Computed values

compound	symmetry	method	N(E) within ~0.2 eV of EF [states/eV per atom]	mean carrier speed at the Fermi energy [10⁵ m/s]
TaRhCu2	P4/mmm, no. 123	WC	1.020	2.919